Simulation summary

We ran r2SCAN+U on NbVF$_{6}$ in P-1 and found that its electrons per atom (filled shells, Nb 4d) is 2.5, its band centre from the valence band top (filled shells, Nb 4d) is -5.56 eV, its electrons per atom (filled shells, V 3d) is 3.3, its band centre from the valence band top (filled shells, V 3d) is -1.44 eV, its electrons per atom (filled shells, F 2p) is 5.6 and its band centre from the valence band top (filled shells, F 2p) is -6.99 eV.
When YAg2Au4Al in R-3m is calculated with r2SCAN, the electrons per atom (filled shells, Al 3p) is 2.5 and the band centre from the Fermi level (filled shells, Al 3p) is -4.16 eV.
When Na$_{2}$SrHgSb$_{2}$ in Pmc2$_{1}$ is calculated with r2SCAN+rVV10, the electrons per atom (filled shells, Hg 5d) is 9.9, the band centre from the valence band top (filled shells, Hg 5d) is -7.42 eV, the electrons per atom (filled shells, Sb 5s) is 1.8, the band centre from the valence band top (filled shells, Sb 5s) is -8.96 eV, the electrons per atom (filled shells, Sb 5p) is 4.6 and the band centre from the valence band top (filled shells, Sb 5p) is -1.79 eV.
When K$_{2}$ScNpSe$_{4}$ in P2/m is calculated with r2SCAN+rVV10, the electrons per atom (filled shells, Se 4p) is 4.8 and the band centre from the valence band top (filled shells, Se 4p) is -3.15 eV.
We ran r2SCAN on vanadium antimonate in I4$_{1}$md and found that its electrons per atom (filled shells, V 3d) is 3.1, its band centre from the valence band top (filled shells, V 3d) is -2.53 eV, its electrons per atom (filled shells, Sb 5s) is 0.7, its band centre from the valence band top (filled shells, Sb 5s) is -10.46 eV, its electrons per atom (filled shells, Sb 5p) is 1.0 and its band centre from the valence band top (filled shells, Sb 5p) is -7.30 eV.
When BaPt$_{4}$Au$_{8}$ in I4/mmm is calculated with r2SCAN, the electrons per atom (filled shells, Ba 5p) is 6.0, the band centre from the Fermi level (filled shells, Ba 5p) is -13.03 eV, the electrons per atom (filled shells, Pt 5d) is 9.2, the band centre from the Fermi level (filled shells, Pt 5d) is -2.77 eV, the electrons per atom (filled shells, Au 5d) is 9.7 and the band centre from the Fermi level (filled shells, Au 5d) is -4.05 eV.
When FeAsSe in P2$_{1}$ is calculated with r2SCAN, the electrons per atom (filled shells, Fe 3d) is 7.0, the band centre from the valence band top (filled shells, Fe 3d) is -1.36 eV, the electrons per atom (filled shells, As 4s) is 1.7, the band centre from the valence band top (filled shells, As 4s) is -10.72 eV, the electrons per atom (filled shells, As 4p) is 3.4 and the band centre from the valence band top (filled shells, As 4p) is -3.33 eV.
When Ti4Mn2Si5 in Ibam is calculated with r2SCAN, the electrons per atom (filled shells, Ti 3d) is 3.1, the band centre from the Fermi level (filled shells, Ti 3d) is -1.91 eV, the electrons per atom (filled shells, Mn 3d) is 5.9, the band centre from the Fermi level (filled shells, Mn 3d) is -2.36 eV, the electrons per atom (filled shells, Si 3p) is 3.0 and the band centre from the Fermi level (filled shells, Si 3p) is -3.70 eV.